| Formula | Symmetry | Case | Functional | Remark | Result |
|---|---|---|---|---|---|
| breakdown of Rh(CH2CHCH2)(CO)2 already adsorbed on rhodium (211) into Rh(CH2CHCH2)(CO)* and CO* | - | - | r2SCAN+rVV10//rev-vdW-DF2 | the same calculation in rev-vdW-DF2 missed its lab check; the slab's lower magnetic state isn't used | transition-state energy relative to the adsorbed reactant 0.13 eV; transition-state energy relative to the gas-phase reactant -4.77 eV |
| the reaction CH3CH2OH* → CH3CHOH* + H* on W(110) | - | - | r2SCAN+rVV10//rev-vdW-DF2 | not checked against measurements | reaction energy relative to isolated adsorbed species, without coadsorbate interactions -0.70 eV |
| amorphous indium gallium zinc oxide with an atomic ratio of In:Ga:Zn = 2:2:1 | - | In atom (bonded to 6 O; 3.36 Å from the defect) at interstitial H (charge +1; as a hydroxyl; nearest metals Ga at 2.4 Å, In at 2.5 Å, Zn at 2.8 Å, Ga at 2.9 Å and In at 3.4 Å) | r2SCAN | not checked against measurements; a learned potential made the glass; without the cell's charged background, about 0.2 eV higher per unit of positive charge; with the core hole its sign may differ | initial-state In 1s core-level binding energy shift relative to the In average in the defect-free film -0.36 eV; In 1s binding energy shift in the initial-state approximation, relative to the same atom without the defect -0.07 eV |
| reaction MoO2Br2* + SiCl3* → MoO2Br* + SiBrCl3* on Si-terminated hexagonal MoSi2(10-11) | - | - | rev-vdW-DF2 | this method puts whole depositions too far uphill | reaction energy relative to isolated adsorbed species, without coadsorbate interactions 0.42 eV |
| aqueous cleavage of the Si-O bond of Si(OH)3-OH by F⁻ with NH4⁺ | - | associative reaction path, 1 M etchant as a preformed complex, 3 added explicit waters | LC-ωPBE-D3(BJ)/SMD//B3LYP-D4 | this method missed its lab check | Gibbs energy change ΔG for forming the prereaction complex from the separated reactants at 25 °C 15.6 kJ mol⁻¹; Gibbs free energy of the first transition state (Si-F bond formation) relative to the separated reactants at 25 °C 48.6 kJ mol⁻¹; ΔG of the adduct intermediate with respect to the separate reactants at 25 °C 31.8 kJ mol⁻¹; Gibbs free energy ΔG at 25 °C of the second transition state, in which the Si–O bond breaks and H is transferred, referenced to infinitely separated reactants 63.2 kJ mol⁻¹; ΔGPC relative to isolated reactants (T = 25 °C) 32.1 kJ mol⁻¹ |
| a-InGaZnO4 obtained at a quenching rate of 270 K ps⁻¹ | - | O atom (bonded to 2 In, 1 Ga and 1 Zn; 2.72 Å from the defect) at an O vacancy (charge +2; the missing O was bonded to 2 In and 2 Zn; nearest metals In at 2.2 Å, In at 2.4 Å, Zn at 2.7 Å, Zn at 2.9 Å and Zn at 3.1 Å) | HSE06 on r2SCAN geometries | such values missed their lab check; a learned potential made the glass | oxygen-17 quadrupolar coupling C_Q -2.99 MHz |
| amorphous SiO2 surface at a coverage of 4.1 F atoms per nm² | - | C atom (in C4H12HfO4; bonded to 3 H and O; C-O 1.45 Å) of reacted Hf(OMe)4 (split into C3H9HfO3 (on O) and CH3O (on Si)), θ = 0.69 nm⁻² | r2SCAN ΔSCF on r2SCAN+rVV10 geometries | its lab check passed, but had no case like this; one small patch, and a learned potential made the glass; the surface is metastable, as it has a lower form; other products may be lower | EB(C 1s) (adsorbate-free surface E_vac = 0, calibrated to one experimental line) 292.22 eV |
| Si(110) surface with each topmost Si atom bonded to one H atom | - | etch step (*Si)(*SiH)SiF2 + HF(g) + H2O(g) → (*SiH)SiF3 + *SiH + H2O(g) (HF breaking the Si-Si back bond, with H2O as the proton's relay; once the site has reacted with 1 HF), 1.25 nm² slab model | r2SCAN+rVV10 | - | outward dipole difference per cell, μ_final − μ_initial, between the surfaces after and before the step, with any gaseous product desorbed -0.17 e Å |
| gas-phase reaction SiHCl3 → SiCl2 + HCl | - | - | PBE0-D3(BJ) | not checked against measurements | ΔH‡ (298 K), one step 272.1 kJ mol⁻¹; STS − S_reactants at 298 K and 1 bar, single step 19 J/(mol K) |
| Ir | Fm-3m | Nb on Ir's site | r2SCAN | - | relaxation volume V_rel calculated with a supercell of 216 lattice sites 2.9 Å³; separation between the defect atom and its nearest Ir neighbour 2.72 angstrom; Bader charge of the Nb defect atom 1.64 e |
| baddeleyite-type hafnium oxide | - | vacant Hf site, M_tot = 1 μ_B at q = +1, M_tot = 0 μ_B at q = 0 | DD-r2SCAN | the same atoms are lower as another defect | trap level Et − Ev (+1/0) 1.23 eV; trap depth Ec − Et (+1/0) 5.35 eV |
| vacuum-separated ZrO2 (011) slab containing 12 cation planes and constructed from the non-centrosymmetric orthorhombic structure (space group Pca2_1) | - | polar axis [001], positive face: F⁻ added, negative face: O → F, 1 each per 38 Å² | r2SCAN+rVV10 | not checked against measurements | bulk-referenced out-of-plane strain between cation planes 1 and 2 (labeled from the face with positive bound polarization charge) -21.9 %; bulk-referenced out-of-plane strain between cation planes 2 and 3 (labeled from the face with positive bound polarization charge) 10.7 %; bulk-referenced out-of-plane strain between cation planes 3 and 4 (labeled from the face with positive bound polarization charge) -2.9 %; bulk-referenced out-of-plane strain between cation planes 4 and 5 (labeled from the face with positive bound polarization charge) 1.7 %; bulk-referenced out-of-plane strain between cation planes 5 and 6 (labeled from the face with positive bound polarization charge) -1.0 %; bulk-referenced out-of-plane strain between cation planes 6 and 7 (labeled from the face with positive bound polarization charge) 0.4 % |
| gaseous Ru(CO)3(thf) | - | name: tricarbonyl(tetrahydrofuran)ruthenium | ωB97M-V without VV10//ωB97X-D3(BJ) | not checked against measurements | mean static electronic polarizability ⟨α⟩ 20.3 Å³ |
| SiH3CHCH2SiH3⁺ formation from gas-phase (CH2SiH3)2 (e⁻ + (CH2SiH3)2 → SiH3CHCH2SiH3⁺ + H + 2e⁻) | - | parent molecule: 1,4-disilabutane | PBE0-D3(BJ)//ωB97X-D3(BJ) | not checked against measurements | thermodynamic energy threshold E_thr at 0 K 10.91 eV |
| 4-layer-thick WS2 nanosheet with an AbA BcB CaC AcA stacking pattern | - | stacking listed bottom to top, anions in uppercase | HSE06 on r2SCAN+rVV10 geometries | not checked against measurements | calculated electronic band gap 1.68 eV |
| clean TiN(100) | - | reaction tBuCOOH → O2CtBu* + H* (by O-H scission, with the H going to the surface's N; tBuCOOH = pivalic acid), in-plane cell area 1.16 nm², pressure of the gas 10 Pa | transition-state theory on optB88-vdW//r2SCAN+rVV10 | r2SCAN+rVV10 missed its lab check on sticking probabilities; no saddle was found; the product can fall back, so it assumes a further step that takes 1 s | log10 of the site-normalised net rate (s⁻¹) at 150 °C, parallel reactions not considered 4.4; log10 of the site-normalised net rate (s⁻¹) at 250 °C, parallel reactions not considered 3.6; log10 of the site-normalised net rate (s⁻¹) at 350 °C, parallel reactions not considered 0.9; log10 of the site-normalised net rate (s⁻¹) at 450 °C, parallel reactions not considered -1.1 |